Calculated properties

Calculations on the reaction N(g) → N(surface) on initially unpassivated ruthenium (0001) surface with nitrogen adsorbed to an areal density of 5.3 atoms/nm² (0.76 nm² cell) with RPBE//r2SCAN+rVV10 (remark: r2SCAN+rVV10 missed its lab check) yield a mean reaction energy (from zero up to this coverage) of -5.51 eV.

With r²SCAN, we obtain for a Ga atom (with a share of the trapped electrons; neighbours O at 1.86, 1.89 and 2.14 Å; nearest metal Zn at 2.49 Å; 1.63 Å from the defect) at an O vacancy (charge 0; the missing O was bonded to 1 In, 1 Ga and 2 Zn; nearest metals Ga at 1.6 Å, Zn at 1.9 Å, Zn at 2.5 Å, In at 2.5 Å and Ga at 3.5 Å) in amorphous InGaZnO₄ generated with a cooling rate of 3 K/ps (remark: such values missed their lab check; a learned potential made the glass) a quadrupole coupling C_Q of ⁷¹Ga of 26.5 MHz and a field-gradient asymmetry η of 0.47.

With ωB97M-V//ωB97X-D3(BJ), we obtain for the gas-phase dissociation Ru(allyl)(cod) → Ru(cod) + allyl (cod: 1,5-cyclooctadiene) (remark: not checked against measurements) a bond dissociation energy at 0 K of 2.81 eV.

With HSE06 ΔSCF on r2SCAN+rVV10 geometries, we obtain for a C atom (in C4H10AlO4; bonded to 3 H and O) of the adsorbed product of the step O-AlMe(OiPr)* + O3 → O-Al(OiPr)(OOOMe)* (earlier: AlMe2(OiPr) monomer binds at O-H and loses Me as CH4) on (101)-oriented α-cristobalite SiO₂ with a single-silanol surface concentration of 4.9 × 10¹⁴ cm⁻² (coverage 0.61 per nm²) (remark: not checked against measurements; the product may have lower forms) a core-level C 1s binding-energy shift (relative to C bonded to 3 H and Al in gaseous AlMe2(OiPr)) of 3.13 eV.

With B2GP-PLYP-D3(BJ)//ωB97X-D3(BJ), we obtain for the gas-phase dissociation Te(SiMe3) → Te + SiMe3 (remark: not checked against measurements) a bond dissociation energy at 0 K of 2.91 eV.

Calculations on the aqueous cleavage of the Ge-O bond of Ge(GeH3)3-OH (a cluster model of germanium) by HF (3 further explicit waters, etchant at 1 mol/L, direct path with no adduct) with ωB97M-V/C-PCM//B3LYP-D4 (remark: this method missed its lab check; the change with temperature is unreliable) yield a log10 of the Eyring rate per bond in s⁻¹ (80 °C, 1 mol/L of etchant) of -1.2.

Calculations on SiH₄ on the clean W-terminated WC(0001) surface (coverage 1.14 per nm², intact) with RPBE (remark: the same calculation in r2SCAN+rVV10 missed its lab check; at best metastable, as a reacted form is lower in r2SCAN+rVV10) yield an adsorption energy (negative if bound) of -2.11 eV.

Calculations on an O atom (bonded to 3 Hf at 2.05 to 2.11 Å; 4.0 Å from the defect's centre; 3.9 Å into the amorphous HfO2 from the interface) at an O vacancy (charge +2; 5.8 Å into the amorphous HfO2 from the interface) in a stack of amorphous HfO2 on amorphous InGa3Zn2O8 with PBEsol ΔSCF on HSE06 geometries (remark: atoms' shifts narrowly missed their lab check; one small model of the interface; includes this model's interface dipole) yield a core-level O 1s binding-energy shift (relative to the mean line inside the amorphous InGa3Zn2O8 without the defect) of -0.63 eV, an initial-state part of the O 1s shift (relative to the mean line inside the amorphous InGa3Zn2O8 without the defect) of -0.73 eV and a final-state (screening) part of the O 1s shift (relative to the mean line inside the amorphous InGa3Zn2O8 without the defect) of 0.10 eV.

Calculations on the reaction O(surface) + Cl2(g) → 2 Cl(surface) + 1/2 O2(g) on initially clean monoclinic HfO₂(-111) with 6.9 × 10¹⁴ O atoms per cm² replaced, each by 2 Cl atoms (1.31 nm² cell) with r2SCAN+rVV10 (remark: not checked against measurements; a rebuilt layer, which a real surface needn't reach) yield a mean reaction energy (from zero up to this coverage) of -0.24 eV.

Calculations on Sb_{Si}-Au_{Si} in diamond cubic Si (net spin 2 μB at charge 0 and 1 μB at charge -1) with HSE06 + one-dimensional multiphonon theory (remark: the spin is unsure; from an extrapolated curve; such values missed their lab check badly, and real capture can be far faster) yield a direct multiphonon capture cross-section at 300 K (electron capture at charge 0) of 4.1e-17 cm², a direct multiphonon capture cross-section at 150 K (electron capture at charge 0) of 6.4e-18 cm², a direct multiphonon capture cross-section at 450 K (electron capture at charge 0) of 8.1e-17 cm², a direct multiphonon capture coefficient at 300 K (electron capture at charge 0) of 8.5e-10 cm³/s and an activation energy of the capture cross-section near 300 K (electron capture at charge 0) of 0.05 eV.

Calculations on AlHCl* → AlH* + Cl* on Mo(110) with harmonic transition-state theory on r2SCAN+rVV10//rev-vdW-DF2 (remark: the same calculation in rev-vdW-DF2 missed its lab check on barriers; further bonds break past the saddle) yield a log10 of the forward rate constant in s⁻¹ (200 °C) of 7.6, a log10 of the forward rate constant in s⁻¹ (300 °C) of 8.3, a log10 of the forward rate constant in s⁻¹ (400 °C) of 8.9 and a log10 of the backward rate constant in s⁻¹ (300 °C, per site at unit coverages) of 7.6.

Calculations on dissociative ionization of gas-phase MnI(CO)₂ by electron impact to give Mn(CO)₂⁺ + I + 2e⁻ with CCSD(T)//ωB97X-D3(BJ) (remark: not checked against measurements) yield a thermochemical threshold energy at 0 K of 9.57 eV.

With dielectric-dependent range-separated hybrid r2SCAN, we obtain for Se-substitutional Ge in freestanding ML InSe (remark: such values missed their lab check) a transition level above valence band (+1/0) of 0.77 eV, a transition level below conduction band (+1/0) of 2.40 eV, a transition level relative to the vacuum level (+1/0) of -6.17 eV, a transition level above valence band (0/-1) of 2.08 eV, a transition level below conduction band (0/-1) of 1.10 eV and a transition level relative to the vacuum level (0/-1) of -4.87 eV.

Calculations on WOCl₄ precursor or reactant on a fluorinated α-Al₂O₃(0001) surface with 15.3 bridging fluorine atoms per nm² (coverage 0.73 per nm², intact) with r2SCAN+rVV10 yield a shortest nonbonded distance from adsorbate W to surface F of 3.64 Å, a largest change in W-Cl bond length on adsorption of 0.006 Å and a largest change in W-O bond length on adsorption of -0.001 Å.

With r2SCAN+rVV10, we obtain for one H2O molecule in a-SiCN:H with 21 at.% H (modeled as Si₄₆N₃₂C₂₆H₂₈) (at one cell's bottleneck, in a ring of 4 Si, 3 C and 1 N atoms, centred 1.4 Å from the nearest atom of the undisturbed glass, closest contact H to C 1.51 Å) (remark: the glass is a bond-switching model; for the intact gas, which may also react with the glass; a lower path may be missing) a length of the hop over the barrier of 3.3 Å, a largest net move of an atom of the glass in the hop over the barrier of 3.0 Å, a barrier of that single hop from its shallower side (at coarser settings) of 3.31 eV and a barrier of that single hop from its deeper side (at coarser settings) of 4.10 eV.

With r²SCAN, we obtain for complex of one Ni atom on an Al site and one Al vacancy in Ni₂Al₃ intermetallic (space group P-3m1, #164) (remark: this method missed its lab check on diffusion in compounds; its lowest form is Ni vacancy plus 2 × Ni on Al's site; a lower path may exist) a migration barrier (in the basal plane) of 1.31 eV, an activation energy of diffusion, formation plus migration (in the basal plane, stoichiometric crystal at 300 °C) of 6.70 eV, a migration barrier counted from the lowest metastable state on its path (in the basal plane) of 1.03 eV, a saddle-point energy relative to the unreconstructed defect (in the basal plane) of 1.11 eV, a migration barrier (along c) of 1.41 eV and an activation energy of diffusion, formation plus migration (along c, stoichiometric crystal at 300 °C) of 6.80 eV.

Calculations on La_{Zr} in monoclinic ZrO₂ (space group P2₁/c, #14) (charge 0, spin 1/2, about C1 symmetry, nucleus: O with 1 O at 2.10 Å and 4 Zr at 2.21 to 2.47 Å, 2.1 Å from the atom with the most spin) with PBEsol on HSE06 geometries (remark: a lower, rearranged state exists) yield an isotropic ¹⁷O hyperfine coupling a of -51.3 MHz, an axial ¹⁷O hyperfine coupling b (A∥ = a + 2b) of -62.0 MHz, a quadrupole coupling eQVzz/h of ¹⁷O of -5.81 MHz and a net spin on the atom (in its Voronoi cell) of 0.398 electrons.

With r2SCAN with HSE06 band edges, we obtain for interstitial Cr in alpha-AlF3 (space group R-3c) (remark: a lower state may be missing; less sure for a partly filled d or f shell; the host's gap may be too narrow; the guest may have taken a host atom's site) a transition level above valence band (+1/-1) of 9.44 eV and a transition level below conduction band (+1/-1) of 1.08 eV.

Calculations on a capacitor at V = 0 (film: wurtzite Al₀.₆₇Sc₀.₃₃N (0001), both electrodes: IrAl (001) with Al termination) (8 cation planes thick, ordered alloy with zigzag chains of the rarer cation, CsCl-type IrAl strained to fit the film, abrupt single-domain model) with PBEsol on r2SCAN+rVV10 geometries (remark: the same calculation in r2SCAN+rVV10 missed its lab check; the electrode is strained by up to 5.7%; a band edge may be pinned at the Fermi level; includes any change in the interface's bonding) yield a change in the electron barrier on polarization switching (pointing away from the electrode minus toward it) of -1.11 eV.

With r2SCAN on r2SCAN+rVV10 geometries, we obtain for Ge(100)-(2×1) with the dangling bond of every dimer atom saturated by one Cl an electronic dielectric constant (in the middle of a thin slab, along its normal) of 14.2.

With r2SCAN with HSE06 band edges, we obtain for Sc_{Si} in 4H-SiC (on the 2a site with 4 C neighbours at a mean 1.88 Å) (remark: a further charge may be stable; this method missed its lab check) a highest stable charge of 0.00 e and a lowest stable charge of -1 e.

Calculations on S on O's site in wurtzite ZnO (space group P63mc) (neutral, 1e20 defects/cm³) with PBEsol (partly with r2SCAN force constants) + T-matrix and Boltzmann transport (remark: the same calculation in r2SCAN missed its lab check) yield a lattice thermal conductivity at 300 K (perpendicular to c) of 36.6 W/(m K) and a lattice thermal conductivity at 300 K (along c) of 40.3 W/(m K).

With B2GP-PLYP-D3(BJ)//ωB97X-D3(BJ), we obtain for the gas-phase dissociative ionization e⁻ + TiF4(py) → TiF3(py)⁺ + F + 2 e⁻ (py: pyridine) (remark: not checked against measurements) a thermochemical threshold energy at 0 K of 11.89 eV.

Calculations on one N2 molecule in Si₃₀C₁₀O₅₅H₃₀ supercell representing OSG (SiCOH) with 1 terminal methyl per 3 Si (at one cell's bottleneck, centred 2.17 Å from the nearest atom of the undisturbed glass, closest contact N to H 2.44 Å, at the transition state) with r2SCAN+rVV10 (remark: the glass is a bond-switching model; what the saddle joins is unconfirmed; the barrier is only a lower bound for its path) yield a harmonic wavenumber of the guest with the glass held still (highest mode) of 2490 cm-1, a harmonic wavenumber of the guest with the glass held still (2nd highest mode) of 230 cm-1, a harmonic wavenumber of the guest with the glass held still (3rd highest mode) of 200 cm-1, a harmonic wavenumber of the guest with the glass held still (4th highest mode) of 160 cm-1 and a harmonic wavenumber of the guest with the glass held still (5th highest mode) of 150 cm-1.